Calculated properties

crystal, space group, theory, result
CaZn2Ti8O19, "P1, #1", r²SCAN + SOC, SOC-induced valence-band spin splitting 0.00 meV; conduction band spin-splitting energy 0.00 meV
Rb2CeAg2S4, "C2/m, #12", r²SCAN+rVV10, me* 23.00 m₀
Mn3OCl5, "P-1, #2", r²SCAN+U+rVV10, volume 20.7 A^3/atom
Mg8RuAg2, "C2/m, #12", r²SCAN, interband ε2 at 3 eV 9.4; interband ε2 at 5 eV 2.5
C32H30N4O4, "P-1, #2", r²SCAN+rVV10, "calculated smallest direct band-gap energy Eg,dir 3.55 eV"
LaZn9Al2, "I4_1/amd, #141", r²SCAN, absorption cross section per unit volume of a small sphere in water from 400 to 700 nm 8.7 μm²/μm³; absorption cross section per unit volume of a small sphere in water from 700 to 1350 nm 2.7 μm²/μm³
LiAgSe, "Pmn2_1, #31", r²SCAN, mean Li Bader volume 3.7 Å3; mean Ag Bader volume 22.2 Å3; mean Se Bader volume 34.4 Å3
Zn3MnS4, P-43m, r²SCAN, "∂Eg/∂p 44.2 meV/GPa; calculated band gap volume deformation potential -3.26 eV; calculated derivative of the smallest direct gap with respect to ln V -3.30 eV; relative change in magnetic moment per unit volumetric strain, (dM/M)/(dV/V) 0.06; incompressibility K 73.7 GPa"
SrPt2GeSi, "P4/nmm, #129", r²SCAN, Si 3p orbital occupancy per atom 3.0; EF-referenced center of mass of the occupied Si 3p partial DOS -3.71 eV
Li2(UO2)3(P2O7)2, P-1, r²SCAN, r2SCAN Eg w/o SOC 2.69 eV
Rb3Tl3As2, "Cmcm, #63", r²SCAN+rVV10, EF-referenced center of mass of the occupied As 4s partial DOS -9.98 eV; As 4p orbital occupancy per atom 3.9; EF-referenced center of mass of the occupied As 4p partial DOS -1.82 eV
La2NiPt4Si3, "P-4m2, #115", r²SCAN, net spin moment 0.04 μB/atom
RhIrO4, "I4_1md, #109", r²SCAN, C11 516 GPa; C12 71.0 GPa; C13 198 GPa; C33 602 GPa; C44 117 GPa; C66 29.9 GPa
CaMn3O5, "P2_1/m, #11", HSE06, calculated bandgap 0.63 eV
Ti12PdAl3, "P4/mmm, #123", r²SCAN, net spin moment 0.00 μB/atom
La4IrTe3, P2/c, r²SCAN+rVV10, Te 5s orbital occupancy per atom 1.6; EF-referenced center of mass of the occupied Te 5s partial DOS -11.77 eV; Te 5p orbital occupancy per atom 4.5; EF-referenced center of mass of the occupied Te 5p partial DOS -3.47 eV
Cs2CuMnBr6, "P4/nmm, #129", r²SCAN+U+rVV10, average Bader charge of Cs 0.85 e; average Bader charge of Cu 0.82 e; average Bader charge of Mn 1.36 e; average Bader charge of Br -0.65 e
Pb4Fe3O8Br, "P4/mmm, #123", r²SCAN+U, energy separation to the next valence band of the same spin 0.00 eV
SrCr(PO4)2, C2/m, HSE06, calculated bandgap 1.88 eV
Tl5PaS5, "C2/m, #12", r²SCAN + SOC, SOC-induced valence-band spin splitting 0.00 meV; valence-band linear Rashba/Dresselhaus spin-splitting coefficient 0.00 eV Å; conduction band spin-splitting energy 0.00 meV; spin-splitting parameter α of the conduction band 0.00 eV Å
MgRh4Si6, "I-42m, #121", r²SCAN, B0 167 GPa
Pt3CuAs8, "R-3, #148", r²SCAN, lightness (L*) 77; colour parameter a* 1; yellowness (b*) -2; CIELAB chroma 2
Zr2MnOs3, "R-3m, #166", r²SCAN, real relative permittivity (n² − k²) at 633 nm 0.07; imaginary dielectric function ε2(633 nm) 32
Ba3Ta2MoO9, "P-3m1, #164", HSE06, largest magnitude of the magnetisation integrated over one Mo-centred atomic sphere 1.47 Bohr magnetons; largest magnitude of the magnetisation integrated over one Ta-centred atomic sphere 0.10 Bohr magnetons